DFT results

Formula, System, Method, Remark, Vertical level above valence band of amorphous Si3N4 (charge 0 to -1) [eV], Relaxation energy after the vertical transition (charge 0 to -1) [eV], Vertical level above valence band of amorphous Si3N4 (charge -1 to 0) [eV], Relaxation energy after the vertical transition (charge -1 to 0) [eV], Mass-weighted displacement ΔQ between the charge states (0/-1) [amu^½ Å]
an N dangling bond (backed by two Si) near the interface of SiO2 on Si3N4 (model 2), 5.1 Å into the amorphous Si3N4 from interface 1, HSE06, one site in one model; this method missed its lab check, 2.25, 1.16, 0.06, 1.03, 2.6